Calculations on TaNBr3 adsorbed on (10-11)-oriented ε-TaN terminated by nitrogen atoms with rev-vdW-DF2 yield a net Bader charge on the adsorbate of -0.96 e, a work function change on adsorption (one adsorbate per 1.12 nm²) of 0.51 eV and a highest harmonic wavenumber of the adsorbate of 828 cm-1.
With rev-vdW-DF2, we obtain for Sc(cyclo[CCHCHCHCH])Cp2 adsorbed on Sc/Si-terminated ScSi(010) (axes c < a < b) a net Bader charge on the adsorbate of -1.34 e, a work function change on adsorption (one adsorbate per 1.6 nm²) of 0.08 eV and a highest harmonic wavenumber of the adsorbate of 3172 cm-1.
Calculations on CF3C(O)2CHC(CF3)O* on Cu(111) with rev-vdW-DF2 yield a net Bader charge on the adsorbate of -1.86 e, a work function change on adsorption (one adsorbate per 1.41 nm²) of 0.45 eV and a highest harmonic wavenumber of the adsorbate of 3129 cm-1.
With r2SCAN+rVV10, we obtain for HNMe2 adsorbed on amorphous SiO2 with 4.1 Si-CH3 per nm² (coverage 0.69 per nm², intact) (remark: one small patch, and a learned potential made the glass) a net Bader charge on the adsorbate of 0.02 e and a vacuum level shift on adsorption of 0.07 eV.
Calculations on pyridine adsorbed on Si(100)-(2×1), with one OH and one H on each dimer, and every OH on the same side of the row (coverage 0.85 per nm², intact) with r2SCAN+rVV10 yield a net Bader charge on the adsorbate of 0.07 e and a vacuum level shift on adsorption of -0.51 eV.
With r2SCAN+rVV10, we obtain for phenol adsorbed on bare W(110) (coverage 0.88 per nm², intact) a net Bader charge on the adsorbate of -1.19 e and a work function change on adsorption of -1.02 eV.
With r2SCAN+rVV10, we obtain for hexafluoroacetylacetone (enol) adsorbed on TiN(111), with a full layer of O in the places of the next N (coverage 1.08 per nm², intact) (remark: an idealized termination; a bond of the surface opens) a net Bader charge on the adsorbate of -0.70 e and a work function change on adsorption of 0.09 eV.
With r2SCAN+rVV10, we obtain for MeOH adsorbed on fluorinated β-Ga2O3(010), with 2.9 terminal F and 8.7 bridging F per nm² (coverage 0.73 per nm², intact) (remark: the surface is metastable, as it has a lower form) a net Bader charge on the adsorbate of 0.11 e and a vacuum level shift on adsorption of -0.58 eV.
With rev-vdW-DF2, we obtain for NH2* on PhEt-covered Ru(0001) (1.3 PhEt nm⁻²) (1.59 nm² cell, PhEt: ethylbenzene) a net Bader charge on the adsorbate of -0.36 e, a work function change on adsorption of -0.19 eV and a highest harmonic wavenumber of the adsorbate of 3406 cm-1.
Calculations on SiH3SiH(ads) on the mixed Mo–Si termination of tetragonal MoSi2(110) with rev-vdW-DF2 yield a net Bader charge on the adsorbate of -0.37 e, a work function change on adsorption (one adsorbate per 1.25 nm²) of 0.19 eV and a highest harmonic wavenumber of the adsorbate of 2114 cm-1.
Calculations on Si(nPr)(OMe)3 adsorbed on amorphous HfO2 with 6.7 OH per nm² (coverage 0.42 per nm², intact) with r2SCAN+rVV10 (remark: one small patch, and a learned potential made the glass) yield a net Bader charge on the adsorbate of 0.00 e and a vacuum level shift on adsorption of -0.26 eV.
With rev-vdW-DF2, we obtain for Mo(CH2CHCH)* on Mo(110) a net Bader charge on the adsorbate of -1.00 e, a work function change on adsorption (one adsorbate per 1.12 nm²) of -0.66 eV and a highest harmonic wavenumber of the adsorbate of 3035 cm-1.